Computed values

HgZn₂BeTe₄(101) slab [P-42m] / r2SCAN+rVV10 / specific surface energy: 0.39 J/m^2
LaNiGe₂(131) slab [Cmcm], without spin polarization / r2SCAN meta-GGA / specific surface energy: 1.09 J/m^2
Cs2(SH)(SeH) [Pm], (100) surface / r2SCAN+rVV10 / specific surface energy: 0.15 J/m^2
HfTaSi(103) slab [Pnma] / r2SCAN meta-GGA / specific surface energy: 2.61 J/m^2
GeIr₄Te₇(11-20) slab [R3] / r2SCAN meta-GGA / specific surface energy: 0.70 J/m^2
Mg₃Pt₁₇Ga₄(116) slab [I4/mmm] / r2SCAN meta-GGA / specific surface energy: 1.67 J/m^2
AgInGeS₄(103) slab [I-4] / r2SCAN meta-GGA / specific surface energy: 0.47 J/m^2
Hf₄WC₅(10-10) slab [P6₃/mmc] / r2SCAN meta-GGA / specific surface energy: 3.41 J/m^2
BaSrZrTiN₄(100) slab [P4mm] / r2SCAN meta-GGA / specific surface energy: 1.19 J/m^2
MgGaBO₄(011) slab [Imma] / r2SCAN meta-GGA / specific surface energy: 0.26 J/m^2
Zn₂PI(101) slab [I-42d] / r2SCAN meta-GGA / specific surface energy: 0.35 J/m^2
WNiBe [Imma], (013) surface, no spin / r2SCAN meta-GGA / specific surface energy: 3.11 J/m^2
KTlTa₂Te₂O₁₂(103) slab [Imm2] / r2SCAN meta-GGA (remark: may be polar) / specific surface energy: 1.24 J/m^2
Zn₃CoSe₄(100) slab [Pmc2₁] / r2SCAN meta-GGA / specific surface energy: 0.45 J/m^2
LiHgCd₃InTe₂Se₄(103) slab [P-42₁m] / r2SCAN meta-GGA / specific surface energy: 0.31 J/m^2
Ga2O3 [P61], (11-20) surface / r2SCAN meta-GGA / specific surface energy: 1.13 J/m^2